Simulation summary

formula & symmetry & method & result \\
\hline
tetragonal ZrCrAl$_{5}$ & P4/mmm & DFT-r2SCAN & Fermi-level DOS projected onto Zr 4d orbitals (per eV per Zr atom) 0.63; Fermi-level DOS projected onto Cr 3d orbitals (per eV per Cr atom) 0.71; Fermi-level DOS projected onto Al 3p orbitals (per eV per Al atom) 0.19 \\
orthorhombic Ca$_{3}$La$_{3}$Si$_{4}$ & Amm2 & DFT-r2SCAN & Fermi-level DOS projected onto Ca 3d orbitals (per eV per Ca atom) 0.30; Fermi-level DOS projected onto La 5d orbitals (per eV per La atom) 0.58; Fermi-level DOS projected onto La 4f orbitals (per eV per La atom) 0.057; Fermi-level DOS projected onto Si 3p orbitals (per eV per Si atom) 0.23 \\
Y3Zn9Sn2 & Immm & DFT-r2SCAN & Fermi-level DOS projected onto Y 4d orbitals (per eV per Y atom) 0.91; Fermi-level DOS projected onto Zn 3d orbitals (per eV per Zn atom) 0.011; Fermi-level DOS projected onto Sn 5s orbitals (per eV per Sn atom) 0.022; Fermi-level DOS projected onto Sn 5p orbitals (per eV per Sn atom) 0.25 \\
cubic MoMn$_{3}$N & Pm-3m & DFT-r2SCAN & Fermi-level DOS projected onto Mo 4d orbitals (per eV per Mo atom) 1.19; Fermi-level DOS projected onto Mn 3d orbitals (per eV per Mn atom) 0.32; Fermi-level DOS projected onto N 2p orbitals (per eV per N atom) 0.076 \\
AgReBr6 & R-3 & r²SCAN+rVV10 & Fermi-level DOS projected onto Ag 4d orbitals (per eV per Ag atom) 0.23; Fermi-level DOS projected onto Re 5d orbitals (per eV per Re atom) 1.17; Fermi-level DOS projected onto Br 4p orbitals (per eV per Br atom) 0.33 \\
Cu5Au3Zn3 & Cm & DFT-r2SCAN & Fermi-level DOS projected onto Cu 3d orbitals (per eV per Cu atom) 0.084; Fermi-level DOS projected onto Au 5d orbitals (per eV per Au atom) 0.064; Fermi-level DOS projected onto Zn 3d orbitals (per eV per Zn atom) 0.007 \\
Sr2AuGa3Sn4 & P-4m2 & DFT-r2SCAN & Fermi-level DOS projected onto Sr 4d orbitals (per eV per Sr atom) 0.17; Fermi-level DOS projected onto Au 5d orbitals (per eV per Au atom) 0.063; Fermi-level DOS projected onto Ga 4s orbitals (per eV per Ga atom) 0.058; Fermi-level DOS projected onto Ga 4p orbitals (per eV per Ga atom) 0.15; Fermi-level DOS projected onto Sn 5s orbitals (per eV per Sn atom) 0.046; Fermi-level DOS projected onto Sn 5p orbitals (per eV per Sn atom) 0.29 \\
orthorhombic Ca$_{2}$Pd$_{3}$P$_{3}$ & Immm & DFT-r2SCAN & Fermi-level DOS projected onto Ca 3d orbitals (per eV per Ca atom) 0.15; Fermi-level DOS projected onto Pd 4d orbitals (per eV per Pd atom) 0.25; Fermi-level DOS projected onto P 3p orbitals (per eV per P atom) 0.27 \\
tetragonal Rh$_{3}$ZnAl$_{2}$ & P4/mmm & DFT-r2SCAN & Fermi-level DOS projected onto Rh 4d orbitals (per eV per Rh atom) 0.29; Fermi-level DOS projected onto Zn 3d orbitals (per eV per Zn atom) 0.012; Fermi-level DOS projected onto Al 3p orbitals (per eV per Al atom) 0.093 \\
Ir3Te2Se4 & C2/m & DFT-r2SCAN & Fermi-level DOS projected onto Ir 5d orbitals (per eV per Ir atom) 0.29; Fermi-level DOS projected onto Te 5s orbitals (per eV per Te atom) 0.027; Fermi-level DOS projected onto Te 5p orbitals (per eV per Te atom) 0.11; Fermi-level DOS projected onto Se 4p orbitals (per eV per Se atom) 0.32 \\
triclinic PtCu$_{4}$Ag & P-1 & DFT-r2SCAN & Fermi-level DOS projected onto Pt 5d orbitals (per eV per Pt atom) 0.33; Fermi-level DOS projected onto Cu 3d orbitals (per eV per Cu atom) 0.13; Fermi-level DOS projected onto Ag 4d orbitals (per eV per Ag atom) 0.058 \\
Sc2Mn4Co3C3 & C2/c & DFT-r2SCAN & Fermi-level DOS projected onto Sc 3d orbitals (per eV per Sc atom) 0.16; Fermi-level DOS projected onto Mn 3d orbitals (per eV per Mn atom) 0.24; Fermi-level DOS projected onto Co 3d orbitals (per eV per Co atom) 0.53; Fermi-level DOS projected onto C 2p orbitals (per eV per C atom) 0.077 \\
monoclinic CuAu$_{8}$Zn$_{2}$ & C2/m & DFT-r2SCAN & Fermi-level DOS projected onto Cu 3d orbitals (per eV per Cu atom) 0.12; Fermi-level DOS projected onto Au 5d orbitals (per eV per Au atom) 0.071; Fermi-level DOS projected onto Zn 3d orbitals (per eV per Zn atom) 0.005 \\
orthorhombic Zr$_{2}$Zn$_{3}$In & Fmmm & DFT-r2SCAN & Fermi-level DOS projected onto Zr 4d orbitals (per eV per Zr atom) 1.07; Fermi-level DOS projected onto Zn 3d orbitals (per eV per Zn atom) 0.014; Fermi-level DOS projected onto In 5s orbitals (per eV per In atom) 0.005; Fermi-level DOS projected onto In 5p orbitals (per eV per In atom) 0.13 \\
Nb2RhAu2 & Immm & DFT-r2SCAN & Fermi-level DOS projected onto Nb 4d orbitals (per eV per Nb atom) 1.01; Fermi-level DOS projected onto Rh 4d orbitals (per eV per Rh atom) 0.36; Fermi-level DOS projected onto Au 5d orbitals (per eV per Au atom) 0.13 \\
CsCdBi & P4/nmm & r²SCAN+rVV10 & Fermi-level DOS projected onto Cd 4d orbitals (per eV per Cd atom) 0.006; Fermi-level DOS projected onto Bi 6s orbitals (per eV per Bi atom) 0.00; Fermi-level DOS projected onto Bi 6p orbitals (per eV per Bi atom) 0.25 \\